DFT results

Within DFT-r2SCAN, KLiCuTaS4 (space group Ama2) is found to have a cell volume per atom of 25.2 A^3/atom.